Calculated properties

HSE06 on r²SCAN geometries gives an O atom (bonded to 2 In and 2 Zn at 2.01 to 2.19 Å) in a-InGaZnO4 (low density, 5.24 g/cc) (defect-free quenched configuration #6) (remark: such values missed their lab check; a learned potential made the glass; the sign means little, as η is near 1) a NQCC C_Q for ¹⁷O of -1.91 MHz.